Computed values

With rev-vdW-DF2, we obtain for the Sc-Pt-Zn compound Sc2Pt2Zn (C2/m, no. 12) a DOS within ~0.4 eV of E_F of 0.644 states/eV per atom.
Calculations on the Ni-In-Sn compound Ni6In5Sn (R32, no. 155) (applied [0001]–[1-100] shear of +1.5%) with DFT (PBEsol) yield a DOS within ~0.4 eV of E_F of 0.544 states/eV per atom, a strain energy per atom of 0.601 meV/atom and a stress in shear of 0.755 GPa.
Calculations on ZrCo2Sn (I4/mmm) with HISS yield a DOS within ~0.4 eV of E_F of 0.307 states/eV per atom, a spin polarisation of the electronic states near the Fermi level of -45.45 % and a largest local spin magnetic moment μ_spin of 1.618 μB.
With DFT (r2SCAN), we obtain for the V-Cu-Ag compound V6CuAg3 (Amm2, no. 38) a DOS within ~0.4 eV of E_F of 0.789 states/eV per atom, a maximum zone-centre vibrational frequency of the computational cell of 305.1 cm^-1 and an alloy formation enthalpy from the I4/mmm parent compounds V3Ag2 and V3Cu2 of 33.95 meV/atom.
With WC, we obtain for the Hf-Zr-Al compound HfZrAl (Pm, no. 6) a DOS within ~0.4 eV of E_F of 0.795 states/eV per atom.
Calculations on the Pt-Mn compound PtMn (P4/mmm, no. 123) (ε_biax = +1.5% in the (110) plane) with DFT (r2SCAN) yield a DOS within ~0.4 eV of E_F of 0.348 states/eV per atom, a maximum zone-centre vibrational frequency of the computational cell of 220.2 cm^-1, a largest local spin magnetic moment μ_spin of 4.129 μB, a strain energy per atom of 5.152 meV/atom and a ⟨σ_∥⟩ (tension positive) of 3.575 GPa. In experiments on unstrained PtMn (P4/mmm), the ordered moment is 4.3 μB (for Mn, neutron diffraction).
Calculations on the Ti-Al-Ag compound Ti2AlAg (P4/mmm, no. 123) with DFT (PBEsol) yield a DOS within ~0.4 eV of E_F of 1.125 states/eV per atom, a maximum zone-centre vibrational frequency of the computational cell of 319.2 cm^-1 and an alloy formation enthalpy from the P4/mmm parent compounds TiAl and TiAg of -9.684 meV/atom.
Calculations on BaSrRh4Ge2As2 (Amm2, no. 38) with mBEEF yield a DOS within ~0.4 eV of E_F of 0.398 states/eV per atom.
With DFT (PBEsol), we obtain for the Zn-Ag-Al compound Zn3AgAl2 (Pm, no. 6) a DOS within ~0.4 eV of E_F of 0.298 states/eV per atom and a maximum zone-centre vibrational frequency of the computational cell of 296.1 cm^-1.
Calculations on In6SbAs5 (Cm, no. 8) with DFT (PBEsol) yield a DOS within ~0.4 eV of E_F of 0.082 states/eV per atom.
With DFT (PBEsol), we obtain for the Ti-Ni compound TiNi4 (I4/m, no. 87) a DOS within ~0.4 eV of E_F of 1.245 states/eV per atom.
Calculations on Pt3O8 (R-3) with r2SCAN-L yield a DOS within ~0.4 eV of E_F of 0.659 states/eV per atom.
Calculations on LaIrIn2 (Cmcm) with OFR2 yield a DOS within ~0.4 eV of E_F of 0.507 states/eV per atom.
With SG4, we obtain for In3Bi2 (C2/m) (remark: doubtful: it relaxed to a cell whose proportions differ from the given one's by over 8%) a DOS within ~0.4 eV of E_F of 0.419 states/eV per atom.
With TASK, we obtain for the tantalum aluminum carbide Ta2AlC (Cm, no. 8) a DOS within ~0.4 eV of E_F of 0.266 states/eV per atom.
With DFT (PBEsol), we obtain for Zr3Hf3Ge2Si (P-62m, no. 189) a DOS within ~0.4 eV of E_F of 0.637 states/eV per atom, a G_VRH of 82.35 GPa, a Young's modulus (Voigt–Reuss–Hill average) of 206.1 GPa, an elastic stiffness constant C11 of 252.0 GPa, an elastic stiffness constant C12 of 81.07 GPa and an elastic stiffness constant C13 of 95.86 GPa.